{"compound": "Ni4V2O9(0001) slab", "space_group": "P-3c1", "method": "r2SCAN+U", "E_surf [J/m²]": 1.15}
{"compound": "HfTa6TeO20", "space_group": "P-4m2", "method": "DFT-HSE06", "calculated Eg^dir [eV]": 2.41, "mass density [g/cm3]": 7.41, "energy above the lowest-energy combination of other phases [meV/atom]": 27}
{"compound": "Sr4AgHgSnSb(101) slab", "space_group": "P4/mmm", "method": "DFT-r2SCAN", "E_surf [J/m²]": 0.53}
{"compound": "LaRhC(102) slab", "space_group": "P42/mmc", "method": "DFT-r2SCAN", "work function [eV]": 2.66}
{"compound": "CaBeSi", "space_group": "P-6m2", "method": "r2SCAN+rVV10", "net spin moment [Bohr magnetons per atom]": 0.00}
{"compound": "Cu2ZnSnSe2S2", "space_group": "Fmm2", "system": "(100) surface", "method": "DFT-r2SCAN", "E_surf [J/m²]": 0.44}
{"compound": "BaGe2P2", "space_group": "P42mc", "system": "temperature: 300, bands: hse06, carriers: holes, doping: 19", "method": "strained cells' levels (r2SCAN, without spin-orbit coupling)", "deformation potential E_def of the valence band [eV]": 0.7}
{"compound": "BiIn3Te4", "space_group": "I4/mmm", "system": "(101) surface", "method": "r2SCAN+rVV10", "work function [eV]": 4.39}